{"formula": "InGaZnO₄ quenched into the amorphous state at 3 K ps⁻¹", "case": "O atom (bonded to 1 In, 1 Ga and 1 Zn; 3.00 Å from the defect) at an O vacancy holding one H (charge -1; as H on metal; the missing O was bonded to 2 Ga and 2 Zn; nearest metals Zn at 1.3 Å, Zn at 1.6 Å, Ga at 2.3 Å, In at 2.8 Å and Ga at 3.2 Å)", "xc": "DFT (r2SCAN)", "remark": "such values missed their lab check; a learned potential made the glass; it may ionize in a larger cell; metals trap two of the electrons, and in HSE06 such forms are almost never as stable as charge +1", "¹⁷O quadrupole coupling C_Q (eQV_zz/h) [MHz]": 5.30, "EFG tensor asymmetry": 0.69}